Compound; Space group; Case; Functional; Remark; Result
Pd4 Si3 Sr2 Zn1; P-4m2, no. 115; substitutional Bi impurity at the Si site (4-fold site), substitution level 1/12; rev-vdW-DF2; doubtful: it includes the strain energy of another functional's geometry; energy of substitution 0.32 eV
L21 FeCo2Ga; -; substitutional Si impurity at the Co site, substitution level 1/16; BEEF-vdW; doubtful: it includes the strain energy of another functional's geometry; energy of substitution 1.07 eV
MgGa; Cmcm; (100) surface, 9.8 Å film; TM; -; calculated VBM–CBM gap 0.00 eV
ordered InAs0.875Sb0.125; I-42m, no. 121; neutral As monovacancy (site 2 of 3), cell size N_atoms = 32; DFT-r2SCAN; -; "mean outward relaxation of the nearest neighbours around the defect -0.210 Å; maximum displacement of a host atom from its unrelaxed position 0.265 Å"
PtNi3Si4; P21/m; -; DFT-r2SCAN; -; shortest interatomic distance d_min 2.221 Å
Bi1 C2 Ga1 Sc4(11-20) surface; P-6m2, no. 187; thickness t = 6.7 Å; DFT-r2SCAN; -; near-Fermi-level density of states (DOS, window half-width ≈ 0.2 eV) 0.258 states/eV per atom
ZnCdTaN3; C2/m; -; DFT-PBEsol; -; "theoretical density 9.658 g cm⁻³; average nearest-neighbor distance ⟨d_NN⟩ 2.102 Å; a 5.503 Å; b-axis lattice constant 9.454 Å; c-axis lattice parameter 5.480 Å; conventional unit-cell parameter β 104.8 degrees"
Co3 Cu3 Pt1(11-20) surface; R3m, no. 160; thickness t = 6.4 Å; DFT-r2SCAN; -; "average nearest-neighbor distance ⟨d_NN⟩ 2.418 Å; film thickness t from the outermost nuclear positions 5.484 Å; shortest interatomic distance d_min 2.274 Å"